First-principles data

ordered MnClBr₀.₅I₀.₅ in Cm, indium substituting for manganese (next to 3 Br and 3 Cl), 1/8 substitution
functional: PET-OMat-S (machine-learned potential)
remark: doubtful: it includes the strain energy of another functional's geometry
substitution energy: 0.64 eV

WC-type niobium nitride in P6̄m2, lithium substituting for niobium, 1/18 substitution
functional: MACE-MPA-0 (machine-learned potential)
substitution energy: 1.21 eV

TaWMoP₃ in P6̄m2, niobium substituting for tantalum (site 1 of 2), 1/6 substitution
functional: r2SCAN+SOC
substitution energy: -0.26 eV

D022 vanadium trialuminide, arsenic substituting for vanadium, 1/9 substitution
functional: SOGGA11
substitution energy: 2.30 eV